crystal  space group  system  theory  remark  result
reaction Ir(acac)* + H* → Ir* + Hacac* on Ir(111)  -  Hacac: acetylacetone (enol), acac: acetylacetonate  RPBE//rev-vdW-DF2  only an estimate, as no saddle converged  barrier height from the separately adsorbed reactants 1.54 eV
wurtzite GaN alloyed with Sc at 16.7% of the cation sites  -  single-domain (0001) epitaxial film, -1% biaxial strain, alloy modeled by one Ga40Sc8N48 SQS  LDA  the same calculation in r2SCAN+rVV10 missed its lab check  d33,f along the film normal 3.01 pm/V
SiOCH, modeled as methylated amorphous SiO2 with 2.8 Si-CH3 and 1.4 OH per nm²  -  reaction O-H* + Ru(EtCp)2 → O-Ru(EtCp)* + EtCpH (Ru(EtCp)2 = bis(ethylcyclopentadienyl)ruthenium) at a full inhibitor layer of butyltrihydroxysilane (bound by Si(nBu)(OH)3 → SiC4H11O3* + H*; 2.8 per nm²), 1.45 nm² periodic slab model  ωB97M-V//r²SCAN+rVV10  not checked against measurements; a higher saddle may lie on the way; a lower path may exist; one patch of a glass that a learned potential made; the slab may have a lower form  ETS relative to the separated reactants 3.10 eV; surface reaction barrier starting from the adsorbed state 4.01 eV; ETS(inhibited) − ETS(uninhibited), each at its best site 1.66 eV
pseudomorphic Zn film on Nb(110)  -  3-ML overlayer  r²SCAN+rVV10  -  vacuum level relative to the Fermi level 4.60 eV; nearest-neighbor distance from the first layer to substrate Nb 2.75 Å; atoms-in-molecules (AIM) charge per atom of the first layer -0.23 e; unsigned Hirshfeld spin moment per atom in the outermost layer 0.00 μ_B
Pt7Cu  Fm-3m  -  PBEsol + Boltzmann transport  the same calculation in r2SCAN missed its lab check  resistivity due to electron-phonon scattering at 295 K 8.02 uOhm cm; resistivity due to electron-phonon scattering at 373 K 10.2 uOhm cm; resistivity due to electron-phonon scattering at 673 K 18.1 uOhm cm
orthorhombic (oIII, Pca2_1) HfO2 with 1.56% of its oxygen sites left vacant without charge compensation  -  (111)-oriented layer strained -2% along both in-plane axes, Hf32O63 cell  r²SCAN  not checked against measurements  calculated band gap (counting any defect levels) 2.2 eV
atomic O adsorbed on Ru(0001) precovered with 5.0 O per nm²  -  1.59 nm² cell  RPBE//rev-vdW-DF2  the same calculation in rev-vdW-DF2 missed its lab check on clean surfaces  formation energy referenced to gas-phase H2O and H2 0.40 eV
hydroxylated m-HfO2(-111) with terminal and bridging OH coverages of 2.3 and 2.3 nm⁻²  -  surface Hf atom (bonded to 6 O, and to N of the adsorbate; 1.8 Å below the adsorbate-free surface's top heavy atom) beside intact adsorbed N2H4, adsorption density 0.76 nm⁻²  r²SCAN ΔSCF on r²SCAN+rVV10 geometries  its lab check passed, but had no case like this; its calibration, in a metal, may not carry over; less sure for a transition metal in a compound  EB(Hf 4f7/2) (adsorbate-free surface E_vac = 0, calibrated to one experimental line) 21.39 eV
diamond cubic Si  Fd-3m  N on Si's site next to interstitial C, charge -1  r²SCAN  such values missed their lab check; one k-point can split like atoms by about 0.3 eV; the frozen core may make Si's shifts 10 to 20% too large  Si 2p XPS binding energy shift from the pristine host (initial-state approximation, one atom 3.2 Å away from the defect center) -0.43 eV; Si 2p binding energy shift from the defect-free crystal in the initial-state approximation, for one atom 3.7 Å from the defect centre (lower value of 2 site types at this distance) -0.38 eV; initial-state ΔEB(Si 2p) w.r.t. perfect crystal (one atom at r = 3.7 Å from defect center, higher-valued of 2 site types at this r) -0.15 eV; Si 2p XPS binding energy shift from the pristine host (initial-state approximation, one atom 3.8 Å away from the defect center) -0.41 eV; ΔEB(Si 2p) relative to the perfect crystal (initial state, mean of 2 atoms 4.4 Å from the defect centre) -0.40 eV; Si 2p XPS binding energy shift from the pristine host (initial-state approximation, one atom 4.7 Å away from the defect center) -0.32 eV
amorphous In-Ga-O with In:Ga = 3:1  -  In atom (bonded to 5 O; 3.45 Å from the defect) (the higher in coupling of 2 such) at an O vacancy holding one H (charge -1; as H on metal; the missing O was bonded to 2 In and 1 Ga; nearest metals In at 2.0 Å, In at 2.0 Å, In at 3.4 Å, In at 3.4 Å and In at 3.5 Å)  HSE06 on r²SCAN geometries  such values missed their lab check, which had only other elements; a learned potential made the glass; metals trap two of the electrons, and in HSE06 such forms are almost never as stable as charge +1  C_Q(¹¹⁵In) 292 MHz
a-In-Ga-Zn-O (In:Ga:Zn = 1:1:2) containing an H_i defect  -  model 8 (162 atoms/cell)  DD-PBE0 + transition-state theory with r²SCAN prefactors  a learned potential made the glass; the activation energy is too high, to judge by measurements  log10 of the defect diffusion coefficient in cm²/s at 100 °C, with the Fermi level at the CBM and trapping at charge -1 -17.6; log10 of the defect diffusion coefficient in cm²/s at 200 °C, with the Fermi level at the CBM and trapping at charge -1 -14.2; log10 of the defect diffusion coefficient in cm²/s at 300 °C, with the Fermi level at the CBM and trapping at charge -1 -12.0; log10 of the defect diffusion coefficient in cm²/s at 400 °C, with the Fermi level at the CBM and trapping at charge -1 -10.5
formation of MoO2(NH3)* and Br* from MoO2(NH3)Br* on the Mo/N-terminated β-Mo2N(001) slab  -  -  rev-vdW-DF2  the barrier may be too low, as DFT didn't follow the whole path  Mo–Br distance in the transition state, breaking bond 3.33 Å; magnitude of the TS imaginary frequency with the slab atoms held fixed 43 cm-1; transition-state net Bader charge of the adsorbate -1.07 e; ZPE correction to Ea,fwd -0.01 eV
the reaction SiHCl* → SiCl* + H* on Si-terminated tetragonal WSi2(112)  -  -  rev-vdW-DF2  this method missed its lab check; the barrier may be too low, as DFT didn't follow the whole path  transition-state energy relative to the adsorbed reactant 0.59 eV
the gas-phase ion-pair formation e⁻ + ScCl3(OH2) → ScCl2(OH2)⁺ + Cl⁻ + e⁻  -  -  r²SCAN-D4//ωB97X-D3(BJ)  not checked against measurements  thermodynamic threshold (T = 0 K) 7.90 eV
β-Si3N4  P6_3/m, no. 176  pair made of the O interstitial and the H interstitial, charge 0, spin 1/2, about C1 symmetry, nucleus: Si with 4 N at 1.73 to 1.74 Å, 2.96 Å from the atom with the most spin  PBEsol on HSE06 geometries  this charge is never the stable one; the isotropic part lacks core polarization  A_iso(²⁹Si) -2.46 MHz; axial spin-dipolar term b of the ²⁹Si A-tensor (A∥ = a_iso + 2b) -0.49 MHz
gas-phase dissociative ionization e⁻ + RuMeCl3 → RuMeCl2⁺ + Cl + 2 e⁻  -  -  B2GP-PLYP-D3(BJ)//ωB97X-D3(BJ)  not checked against measurements; a ground state's spin is unsure  thermodynamic threshold (T = 0 K) 11.73 eV